Computed values

1. GaN (gallium nitride), beryllium–beryllium complex (Be_Ga–Be_Ga), charge -1, spin 1/2, about Cs symmetry, nucleus: N with 4 Ga at 1.94 to 1.96 Å, 3.0 Å from the atom with the most spin, mean of 2 alike: hybrid DFT (HSE06) smallest-magnitude principal value of the ¹⁴N hyperfine tensor 1.89 MHz, intermediate-magnitude principal value of the ¹⁴N hyperfine tensor 1.92 MHz, largest-magnitude principal component of the nitrogen-14 hyperfine interaction 7.28 MHz, core polarisation term of the ¹⁴N isotropic HFCC -1.66 MHz
2. hexagonal boron nitride, magnesium–hydrogen complex (Mg_B–H_i), at the measured lattice, charge +1, spin 1/2, about C1 symmetry, nucleus: N with 3 B at 1.44 to 1.45 Å, 2.42 Å from the atom with the most spin: hybrid DFT (HSE06) smallest-magnitude principal value of the ¹⁴N hyperfine tensor 3.70 MHz, intermediate-magnitude principal value of the ¹⁴N hyperfine tensor 3.96 MHz, largest-magnitude principal component of the nitrogen-14 hyperfine interaction 11.0 MHz, core polarisation term of the ¹⁴N isotropic HFCC -2.26 MHz
3. AlN (aluminum nitride), gold on the aluminum site (Au_Al), charge -1, spin 1/2, about C3v symmetry, nucleus: N with 3 Al at 1.81 to 1.84 Å and 1 Au at 2.20 Å, 2.2 Å from the atom with the most spin, mean of 3 alike: hybrid DFT (HSE06) smallest-magnitude principal value of the ¹⁴N hyperfine tensor -0.60 MHz, intermediate-magnitude principal value of the ¹⁴N hyperfine tensor -0.70 MHz, largest-magnitude principal component of the nitrogen-14 hyperfine interaction 9.18 MHz, core polarisation term of the ¹⁴N isotropic HFCC -3.00 MHz